compound & system & functional & remark & 0 K thermochemical threshold energy [eV] \\
\hline
gas-phase ion-pair formation e⁻ + ZrCl2(NEtMe) → ZrCl(NEtMe)⁺ (rearranged) + Cl⁻ + e⁻ & - & ωB97M-V//ωB97X-D3(BJ) & not checked against measurements & 7.66 \\
gas-phase ion-pair formation e⁻ + Mo(NtBu)2(NMe2) → Mo(NtBu)2⁺ + NMe2⁻ + e⁻ & - & r2SCAN-D4//ωB97X-D3(BJ) & not checked against measurements & 9.23 \\
gas-phase ion-pair formation e⁻ + GaH(OEt) → GaH⁻ + OEt⁺ (rearranged) + e⁻ & - & CCSD(T)//ωB97X-D3(BJ) & not checked against measurements & 8.56 \\
the gas-phase ion-pair formation e⁻ + BF(OH)2 → B(OH)2⁺ + F⁻ + e⁻ & - & B2GP-PLYP-D3(BJ)//ωB97X-D3(BJ) & not checked against measurements & 10.56 \\
dissociative (e,2e) reaction of gas-phase GeH$_{2}$(CO) leading to neutral GeH(CO) and the H⁺ ion & - & PBE0-D3(BJ)//ωB97X-D3(BJ) & not checked against measurements & 16.23 \\
dissociative (e,2e) reaction of gas-phase CClBr$_{2}$ leading to neutral CClBr and the Br⁺ ion & - & ωB97M-V//ωB97X-D3(BJ) & not checked against measurements & 13.88 \\
gas-phase dissociative ionization e⁻ + BCl(NMe3) → B(NMe3) + Cl⁺ + 2 e⁻ & - & r2SCAN-D4//ωB97X-D3(BJ) & not checked against measurements & 17.80 \\
the gas-phase dissociative ionization e⁻ + MoSCl4 → MoSCl3⁺ + Cl + 2 e⁻ & - & CCSD(T)//ωB97X-D3(BJ) & not checked against measurements; some of this molecule's thresholds have a large triples correction & 10.32 \\
gas-phase dissociative ionization e⁻ + AlCl2(Me-amd) → AlCl2 + Me-amd⁺ (rearranged) + 2 e⁻ & Me-amd: N,N'-dimethylacetamidinato & r2SCAN-D4//ωB97X-D3(BJ) & not checked against measurements & 13.31 \\
gas-phase dissociative ionization e⁻ + cyclohexene → C6H9 (SMILES [CH]1C=CCCC1) + H⁺ + 2 e⁻ & - & B2GP-PLYP-D3(BJ)//ωB97X-D3(BJ) & this method's mean absolute error is over its lab check's limit & 17.07 \\
gas-phase dissociative electron attachment e⁻ + Ti(C5Me5)(OMe)3 → Ti(OMe)3 + C5Me5⁻ & - & r2SCAN-D4//ωB97X-D3(BJ) & not checked against measurements & 1.81 \\
gas-phase dissociative ionization e⁻ + Ni(vtms)(CO)2 → Ni(CO)2⁺ + SiMe3(vinyl) + 2 e⁻ & vtms: vinyltrimethylsilane & ωB97M-V//ωB97X-D3(BJ) & not checked against measurements; far from the other functionals; the double hybrid and the other functionals disagree & 8.70 \\
gas-phase ion-pair formation e⁻ + Ge(vinyl) → Ge⁺ + C2H3⁻ + e⁻ & - & CCSD(T)//ωB97X-D3(BJ) & not checked against measurements & 10.12 \\
gas-phase dissociative electron attachment e⁻ + HfH(NMe2)2 → HfH(NMe2)⁻ + NMe2 & - & PBE0-D3(BJ)//ωB97X-D3(BJ) & not checked against measurements & 3.77 \\
dissociative electron attachment to gas-phase Re(OH)$_{4}$ forming OH⁻ and Re(OH)$_{3}$ & - & B2GP-PLYP-D3(BJ)//ωB97X-D3(BJ) & not checked against measurements & 1.67 \\
the gas-phase dissociative electron attachment e⁻ + C2H3 → CH2⁻ + CH & parent molecule: vinyl radical & CCSD(T)//ωB97X-D3(BJ) & not checked against measurements & 6.35 \\
dissociative (e,2e) reaction of gas-phase HfHF leading to neutral HfF and the H⁺ ion & - & PBE0-D3(BJ)//ωB97X-D3(BJ) & not checked against measurements & 16.29 \\
the gas-phase dissociative ionization e⁻ + C3H8 → C2H5⁺ + CH3 + 2 e⁻ & parent molecule: propane & r2SCAN-D4//ωB97X-D3(BJ) & - & 11.66 \\
the gas-phase dissociative electron attachment e⁻ + HfF2(NMe2) → HfF(NMe2) + F⁻ & - & ωB97M-V//ωB97X-D3(BJ) & not checked against measurements & 3.35 \\
gas-phase dissociative ionization e⁻ + BHMe → BMe + H⁺ + 2 e⁻ & - & r2SCAN-D4//ωB97X-D3(BJ) & not checked against measurements & 17.08 \\
gas-phase dissociative ionization e⁻ + MoCl4(NMe2) → MoCl4 + NMe2⁺ + 2 e⁻ & - & PBE0-D3(BJ)//ωB97X-D3(BJ) & not checked against measurements; a ground state's spin is unsure; the ion is taken intact, though it has a lower isomer & 10.40 \\
gas-phase dissociative ionization e⁻ + InMeBr → InBr + CH3⁺ + 2 e⁻ & - & B2GP-PLYP-D3(BJ)//ωB97X-D3(BJ) & not checked against measurements & 10.28 \\
the gas-phase ion-pair formation e⁻ + NbOBr2 → NbBr2⁺ + O⁻ + e⁻ & - & r2SCAN-D4//ωB97X-D3(BJ) & not checked against measurements & 13.79 \\
dissociative (e,2e) reaction of gas-phase BCl$_{3}$(OH$_{2}$) leading to neutral BCl$_{2}$(OH$_{2}$) and the Cl⁺ ion & - & PBE0-D3(BJ)//ωB97X-D3(BJ) & not checked against measurements & 17.84 \\